Computed values

formula	system	method	remark	²⁷Al isotropic hyperfine coupling constant [MHz]	²⁷Al anisotropic hyperfine constant b (A∥ = a + 2b) [MHz]
AlN	calcium–yttrium defect pair (Ca_Al–Y_Al), charge +1, spin 1, about Cs symmetry, nucleus: Al with 4 N at 1.86 to 1.90 Å, 1.9 Å from the atom with the most spin, mean of 2 alike	r²SCAN on HSE06 geometries	the isotropic part lacks core polarization	-12.8	0.32
sapphire (Al₂O₃)	fluorine–zinc defect pair (F_O–Zn_Al), charge +1, spin 1/2, about C1 symmetry, nucleus: Al with 6 O at 1.85 to 1.95 Å, 1.95 Å from the atom with the most spin	DD-PBE0 on HSE06 geometries	the isotropic part lacks core polarization	-15.2	1.06